{"compound": "wurtzite Al0.67Sc0.33N with O on 6.25% of the anion sites and compensating vacancies on 2.08% of the cation sites", "system": "stress-free, one quasi-random Al31Sc16N45O3 cell, uniform polarization reversal through the layered hexagonal structure", "method": "r²SCAN+rVV10", "remark": "not checked against measurements", "polarization reversal barrier [meV per formula unit]": 91.8, "energy of the switched state referenced to the as-built state, dopants staying on the same sites [meV per formula unit]": 8.7}
{"compound": "CH₂NH dissociation into CH₂ and NH on the Si-terminated (011) surface of IrSi (lattice axes b < a < c)", "method": "rev-vdW-DF2", "remark": "not checked against measurements", "reaction energy for separately adsorbed reactants and products [eV]": 0.50}
{"compound": "Ir4 cluster on freestanding monolayer MoS₂ with one in 16 top S atoms missing", "system": "most stable configuration found, no reaction with the surface", "method": "rev-vdW-DF2", "remark": "the same calculation in r2SCAN+rVV10 missed its lab check; each separated part has a vacancy of its own", "cluster binding energy per atom vs. separated adatoms on the surface (positive = bound) [eV]": 0.09, "single-atom removal energy, referenced to an isolated adatom on the surface [eV]": 0.61, "reaction energy for dissociation into adsorbed fragments of 2 and 2 atoms [eV]": 1.62}
{"compound": "Si₂H₆* dissociation to SiH₃SiH₂* + H* on N(CH₃)₂/Mo(110) with 2.7 N(CH₃)₂ species/nm²", "system": "surface cell area 1.12 nm²", "method": "RPBE//rev-vdW-DF2", "remark": "no saddle was found on the path; a reactant or product has no intact minimum; further bonds break past the saddle", "top of the proposed energy profile, with the gas-phase reactant as the zero of energy [eV]": 0.13}
{"compound": "Cl on O's site in amorphous In-Ga-Zn oxide (In:Ga:Zn = 2:3:1)", "system": "at an O site originally bonded to Ga at 1.83 Å, In at 2.01 Å, In at 2.33 Å, Fermi level at the conduction band minimum, against ½Cl2 and ½O2", "method": "DD-PBE0", "remark": "a learned potential made the glass; not checked against measurements; one site in one model", "E_f (q = +1) [eV]": 2.79}
{"compound": "atomic O adsorbed on bare WC(0001), ending in W", "system": "1.14 adsorbates per nm²", "method": "RPBE", "remark": "the same calculation in r2SCAN+rVV10 missed its lab check", "adsorption energy (negative if bound) [eV]": -7.15, "adsorption energy per half O₂ molecule consumed, free O₂ as reference [eV]": -4.25}
{"compound": "solid Zr(C8H8F3)2Cl2 (C8H8F3 has SMILES FC(F)(F)CC[c-]1cccc1)", "system": "2 formula units per primitive cell of the C2/c molecular crystal", "method": "PBE0-D4//rev-vdW-DF2", "remark": "the same calculation in rev-vdW-DF2 missed its lab check on differences between like compounds", "sublimation energy excluding zero-point and thermal contributions [kJ mol⁻¹]": 135.7, "Δ_subH at 298 K (approximated by static Δ_subE − 2RT) [kJ mol⁻¹]": 130.7, "D4 vdW part of the vibrationless sublimation energy [kJ mol⁻¹]": 114.5}
{"compound": "Lu vacancy on the Lu termination of C15-phase Al₂Lu(100)", "system": "most stable termination, unreconstructed", "method": "r²SCAN + transition-state theory with r²SCAN vibrations", "remark": "this method missed its lab check on pure metals' adatoms; a lower path may exist; uses lower magnetic states in which it wasn't relaxed; this ideal face wouldn't be stable in equilibrium", "log10 of the defect diffusion coefficient in cm²/s at 300 °C along the faster of two orthogonal surface directions": -20.8}
{"compound": "Ru(0001) (clean surface)", "system": "reaction Ta(NMe2)5 → Ta(NMe2)4* + NMe2* (Ta(NMe2)5 = pentakis(dimethylamido)tantalum) at a full inhibitor layer of bis(dimethylamino)dimethylsilane (bound by SiMe2(NMe2)2 → SiC6H17N2* + ½ H2; 1.9 per nm²), 1.57 nm² supercell", "method": "r²SCAN+rVV10", "remark": "an unconfirmed saddle; the inhibitors move aside, over an unknown barrier", "q_B(reacting Ru, TS) from Bader charge analysis [e]": -0.04, "q_B(reacting Ta, TS) from Bader charge analysis [e]": 2.49, "q_B(reacting N, TS) from Bader charge analysis [e]": -1.09}
{"compound": "polar orthorhombic (Pca21) ZrO2 with Cr on 12.5% of the cation sites and compensating vacancies on 3.12% of the O sites", "system": "stress-free, one quasi-random Zr28Cr4O62 cell, single domain, axis 1 the long one and 3 along the polarization as counted from fluorite", "method": "PBEsol", "remark": "not checked against measurements", "piezoelectric constant e33 [C/m2]": -1.06, "piezoelectric constant e31 [C/m2]": -0.79, "piezoelectric constant e32 [C/m2]": -1.31, "piezoelectric constant e15 [C/m2]": -0.07, "piezoelectric constant e24 [C/m2]": 0.70}
{"compound": "Σ13 (510)[001] symmetric tilt grain boundary in CsCl-type RuAl", "method": "r²SCAN", "remark": "not checked against measurements", "GBE [J/m2]": 1.439, "excess volume per area, ΔV/A [Å]": 0.20}
{"compound": "coherent epitaxial Pd layer on the clean TiN(111) surface with Ti as the outermost substrate layer", "method": "RPBE", "remark": "the same calculation in r2SCAN+rVV10 missed its lab check on wetting; the slab's magnetism may be an artefact", "per-atom atomization energy of the first adsorbed monolayer, to free atoms and the bare substrate [eV]": 4.31}
{"compound": "isolated neutral He–Sc atom pair", "system": "energetically most favorable electronic state identified", "method": "scalar-relativistic r²SCAN", "splitting between the two lowest-energy electron configurations found (R = 1.4 Å) [eV]": 0.12, "splitting between the two lowest-energy electron configurations found (R = 1.5 Å) [eV]": 0.14, "splitting between the two lowest-energy electron configurations found (R = 1.6 Å) [eV]": 0.16, "splitting between the two lowest-energy electron configurations found (R = 1.8 Å) [eV]": 0.20, "splitting between the two lowest-energy electron configurations found (R = 2 Å) [eV]": 0.17, "splitting between the two lowest-energy electron configurations found (R = 2.2 Å) [eV]": 0.15}
{"compound": "gas-phase reaction ZrEt4 → ZrEt3 + Et", "method": "r²SCAN-D4//PBE0-D3(BJ)", "remark": "not checked against measurements", "bond dissociation enthalpy, ΔH_298 [kJ mol⁻¹]": 263.4}
{"compound": "a-HfO₂ (6.7 OH/nm²)", "system": "reaction InMe3 → InMe2* + Me* (InMe3 = trimethylindium), 1.19 nm² supercell", "method": "r²SCAN+rVV10", "remark": "one patch of a glass that a learned potential made", "newly formed In-O bond length in the product [Å]": 2.18, "newly formed C-Hf bond length in the product [Å]": 2.34}
{"compound": "hydrogenated amorphous carbon (a-C:H, 36 at.% H, C₉₆H₅₄ cell)", "system": "one NO molecule, at the limiting aperture of a single model cell, centered 1.7 Å from the closest atom of the undeformed glass, with a nearest contact of 1.81 Å from diffusant N to network H", "method": "transition-state theory on r²SCAN+rVV10", "remark": "not checked against measurements; the glass is a bond-switching model; the search can miss sites where the gas takes an electron or reacts; may hold only below about 10^5 Pa; uncertain by an order of magnitude or more; a real film may be far more permeable", "log10 of that cell's dilute-gas permeability in mol/(m s Pa) at 25 °C": -28.2}
{"compound": "otherwise H-terminated Si(001)-(2×1) with rebonded SB steps", "system": "reaction GeH3SiH3(g) → GeH3* + SiH3* (dissociative adsorption) at two neighbouring rebonded atoms at a step's foot (bare Si and bare Si), 4.73 nm² surface cell", "method": "transition-state theory on HSE06-D3(BJ)//r²SCAN+rVV10", "remark": "r2SCAN+rVV10 missed its lab check on barriers", "common logarithm of the rate constant in s⁻¹ for the adsorbed reactant to cross the barrier at 800 °C": 11.4, "common logarithm of the rate constant in s⁻¹ for the adsorbed reactant to cross the barrier at 1000 °C": 11.5}
{"compound": "V_O with 2 added F near the a-Al₂O₃/a-InGaZnO₄ interface", "system": "at a depth of 2.5 Å in amorphous InGaZnO₄ from interface 2", "method": "HSE06", "remark": "one site in one model; shallow levels aren't counted", "Fermi-level-independent charge state in the band gap of amorphous InGaZnO₄ [e]": 0.00}
{"compound": "amorphous In-Ga-Zn-O (In:Ga:Zn = 2:1:3)", "system": "metal atom (of those within 4 Å) whose 1s level changes most at interstitial H (charge +1)", "method": "r²SCAN", "remark": "such values missed their lab check, which had only other elements; a learned potential made the glass", "unsigned ¹¹⁵In QCC (C_Q), avg. of 4 In sites [MHz]": 189, "minimum magnitude of the ¹¹⁵In quadrupolar coupling constant C_Q over 4 In sites [MHz]": 33, "max. absolute ¹¹⁵In QCC (C_Q, 4 In sites) [MHz]": 290, "variability (1 SD) in the magnitude of the ¹¹⁵In QCC (C_Q) across 4 In-occupied sites [MHz]": 115}
{"compound": "Si₃Ge (P-4m2) with a substitutional Sb concentration of 3.8×10²⁰/cm³ (3.12% of Ge lattice sites)", "system": "ordered-alloy model without spin-orbit coupling, periodic arrangement of neutral dopant atoms, undoped bulk r2SCAN cell dimensions", "method": "TASK on r²SCAN geometries", "remark": "not checked against measurements", "height of the Fermi level above the conduction band bottom for rigid-band doping of the pure crystal to the same free-electron density [eV]": 0.347, "N(E_F) of the undoped host with rigid bands filled to the same electron concentration [per eV per cm³]": 2.8e+21}
{"compound": "reaction OH* → H* + O* on N-terminated ε-TaN(10-11)", "method": "r²SCAN+rVV10//rev-vdW-DF2", "remark": "not checked against measurements", "reaction energy for separately adsorbed reactants and products [eV]": -1.14}
{"compound": "La-P co-doped m-Hf₀.₅Zr₀.₅O₂ (P21/c), 6.25 cat% La and 6.25 cat% P", "system": "zero stress, one Hf₁₄Zr₁₄La₂P₂O₆₄ special quasirandom structure (SQS)", "method": "LDA", "remark": "not checked against measurements", "calculated band gap (counting any defect levels) [eV]": 3.6}
{"compound": "Ga-doped rutile TiO₂ with 1 Ga replacing Ti and 1 interstitial H per 8 formula units", "system": "lowest in energy of the arrangements tried, relaxed to σ_ij = 0, P1 space group, indexed on the ideal rutile cell with a ≤ b", "method": "LDA", "remark": "the same calculation in r2SCAN+rVV10 missed its lab check; undoped rutile TiO2 comes out much too soft", "soft-mode wavenumber along a [1/cm]": 59, "soft phonon frequency for polarization along b [1/cm]": 59, "soft-mode wavenumber along c [1/cm]": 109, "soft-mode fraction of the ionic dielectric constant along a": 0.25, "fractional soft-mode contribution to ε_ion along b": 0.23, "fraction of the c-axis ionic permittivity due to the soft mode": 0.51}
{"compound": "amorphous Si3N4 with 4.3 NH2 and 4.3 NH per nm²", "system": "reaction [C2H3O2]* + Ru(chd)(CO)3 → [C2H3O2]Ru(chd)(CO)2* + CO (Ru(chd)(CO)3 = tricarbonyl(1,3-cyclohexadiene)ruthenium) at a full inhibitor layer of acetic acid (bound by AcOH + NH2* → C2H3O2* + NH3; 4.3 per nm²), less one molecule per cell,, 1.16 nm² cell", "method": "optB88-vdW//r²SCAN+rVV10", "remark": "not checked against measurements; its edge-sharing tetrahedra may be unusually reactive; one patch of a glass that a learned potential made; the separated products may be too high; the slab has a lower form", "overall energy change of reaction from isolated reactants to isolated products [eV]": 0.73}